According to r2SCAN+rVV10, a wurtzite Al0.67Sc0.33N(0001) capacitor with short-circuited Mo(110) electrodes (8 cation planes thick, ordered alloy with zigzag chains of the rarer cation, bcc Mo strained to fit the film, abrupt single-domain model, with Sc in place of all the outermost cations at its top interface, polarized toward the top interface) (remark: not checked against measurements) has a polarisation perpendicular to the film for its central atomic structure at E = 0, relative to the h-BN-like layered phase of 112.2 μC/cm2, a D at the film center of 115.9 μC/cm2, an out-of-plane strain at the film centre with respect to bulk constrained to the same in-plane lattice of 0.8 % and a mean bulk cation–anion polar displacement along the out-of-plane direction of 0.50 Å.